DFT-r2SCAN run on B2 NiMn [Pm-3m], +1.6% uniaxial strain along [110], other dimensions held finished: density of states N(E) averaged over approximately E_F ± 0.2 eV = 0.519 states/eV per atom, average band velocity magnitude at E_F = 4.226 10⁵ m/s, spin polarisation in the vicinity of the Fermi level = -38.02 %, maximum spin magnetic moment on a single atom = 3.896 μ_B, ΔE vs. the undeformed cell = 2.790 meV/atom, uniaxial tensile stress (negative in compression) = 4.626 GPa
DFT-PBEsol run on W2GaC [R3m], +1.2% isotropic strain within the (0001) plane finished: density of states N(E) averaged over approximately E_F ± 0.2 eV = 0.599 states/eV per atom, average band velocity magnitude at E_F = 4.903 10⁵ m/s, ΔE vs. the undeformed cell = 2.266 meV/atom, direction-averaged in-plane stress σ_ip (positive for tension) = 2.470 GPa
DFT-PBEsol run on Ti5Cu3 [P4/mmm] finished: density of states N(E) averaged over approximately E_F ± 0.2 eV = 0.808 states/eV per atom, VRH shear modulus G = 51.96 GPa, aggregate Young's modulus Y (VRH) = 138.4 GPa, elastic stiffness coefficient c11 = 197.9 GPa, elastic stiffness coefficient c12 = 83.90 GPa, elastic stiffness coefficient c13 = 126.4 GPa
DFT-HSE06 run on Ti4CoSi [I422] finished: density of states N(E) averaged over approximately E_F ± 0.2 eV = 0.849 states/eV per atom
DFT-HSE06 run on MgPt4PdSb [P4/mmm] finished: density of states N(E) averaged over approximately E_F ± 0.2 eV = 0.294 states/eV per atom, VRH shear modulus G = 73.65 GPa, aggregate Young's modulus Y (VRH) = 194.6 GPa, elastic stiffness coefficient c11 = 252.3 GPa, elastic stiffness coefficient c12 = 147.3 GPa, elastic stiffness coefficient c13 = 146.4 GPa
DFT-PBEsol run on Sc3NiGa2Al3 [P-62m] finished: density of states N(E) averaged over approximately E_F ± 0.2 eV = 0.305 states/eV per atom, VRH shear modulus G = 79.17 GPa, aggregate Young's modulus Y (VRH) = 189.5 GPa, elastic stiffness coefficient c11 = 196.1 GPa, elastic stiffness coefficient c12 = 51.26 GPa, elastic stiffness coefficient c13 = 66.32 GPa
vdW-DF3-opt1 run on Mg2PdIn [P4/mmm] finished: density of states N(E) averaged over approximately E_F ± 0.2 eV = 0.319 states/eV per atom, average band velocity magnitude at E_F = 10.12 10⁵ m/s
r²SCAN+D3(BJ) run on Ca3Ag [P-6m2] finished: density of states N(E) averaged over approximately E_F ± 0.2 eV = 0.836 states/eV per atom